intermetallic Ca2Hf3ZrIr4 in No. 21 | GGA-PBEsol | formation energy from the elements -0.71 eV atom⁻¹
intermetallic Co4InSn4Pb3 in No. 38 | SevenNet-l3i5 (machine-learned potential) | bulk modulus B_0 84 GPa
calcium scandium gold telluride CaScAuTe3 in No. 11 | PET-MAD-S 1.6 (machine-learned potential) | lowest zone-center optical phonon frequency (negative if imaginary) 33.33 cm^-1
iron gold antimonide FeAuSb4 in No. 14 | GGA-PBEsol | electronic DOS in a window of about ±0.4 eV centered on the Fermi energy 0.629 states/eV per atom
PbSn4STe4 in I4/mmm, Sb substituting for Sn (next to 6 Te), 12.5% Sb | r²SCAN (remark: doubtful: the k-mesh, or the interpolation on it, may be too coarse) | a 4.449 Å | unit-cell edge length c 31.85 Å | doped-site bond distance d_avg, averaged over the 6 nearest neighbours 3.150 Å | relative change in volume per atom 0.899 %
mu-Ta6Ni7 | GGA-PBEsol | elastic modulus C33 422.7 GPa | elastic modulus C44 91.76 GPa | Poisson's ratio (Voigt–Reuss–Hill average) 0.301 | v_L (polycrystal) 5.192 km s⁻¹ | polycrystalline shear wave velocity 2.768 km s⁻¹ | θ_D from elastic constants 387.3 K
LaCoBN in No. 129 | TASK | electronic DOS in a window of about ±0.2 eV centered on the Fermi energy 0.199 states/eV per atom
intermetallic WRh5 in No. 189, (10-10)-oriented surface, 12.2 Å thick | r2SCAN+D3(BJ)-ATM+SOC | electronic DOS in a window of about ±0.2 eV centered on the Fermi energy 1.225 states/eV per atom